Simulation summary

Compound  Symmetry  Functional  Result  measured
monoclinic HB$_3$O$_5$  P2$_1$  DFT (r2SCAN)  density 3.04 g/cm³; cohesive energy 6.13 eV/atom  -
cubic TlRh$_2$Li  Fm$\bar{3}$m  DFT (r2SCAN)  density 11.27 g/cm³; cohesive energy 3.69 eV/atom; states at Fermi level 0.582 per eV per atom  -
rhombohedral W$_3$N$_5$H$_3$  R3m  DFT (r2SCAN)  density 10.36 g/cm³; cohesive energy 5.45 eV/atom; states at Fermi level 0.07 per eV per atom  -
hexagonal Co$_4$LuB  P6/mmm  DFT (r2SCAN)  density 9.75 g/cm³; energy above competing phases 50 meV/atom; cohesive energy 5.14 eV/atom; states at Fermi level 0.60 per eV per atom  -
rhombohedral NiPoF$_6$  R$\bar{3}$  r²SCAN+U  density 5.50 g/cm³; energy above competing phases 38 meV/atom  -
chalcopyrite GaCuS$_2$  -  DFT (r2SCAN)  density 4.41 g/cm³; cohesive energy 3.87 eV/atom  density 4.38 g/cm³ (chalcopyrite, 298 K)
triclinic Sc$_4$S$_7$O$_{23}$  P1  DFT (r2SCAN)  density 2.57 g/cm³; energy above competing phases 30 meV/atom; cohesive energy 5.16 eV/atom  -
HoCo2Si2  I4/mmm  DFT (PBE)  density 7.74 g/cm³; energy above competing phases -83 meV/atom; states at Fermi level 0.55 per eV per atom  -